Simulation summary

## LaFePdSb$_{2}$ [No. 129]
SevenNet-0 (machine-learned potential) results
formation energy from the elements: -0.66 eV atom⁻¹